Calculated properties

When thermal ALD of Ru on Ru(10-11) from Ru(CH2CHCHCH2)(PhEt), then O2 (doses: 10 Pa for 2 s then 100 Pa for 10 s, with 5 s purges, PhEt: ethylbenzene) is calculated with a mean-field microkinetic model on optB88-vdW//rev-vdW-DF2 (worse than guessing on published processes) (remark: this model missed its lab check; the precursor already loosens a ligand as it lands; the model has no sink for the precursor's carbon, so any that stays limits growth; saturation is unsure, as dense layers rebuild the surface; no growth of Ru, with solid RuO2 favoured; that may be false, as this functional puts deposition too far uphill), the net growth per cycle of ruthenium at a deposition temperature of 100 °C is 0.00 atoms/nm².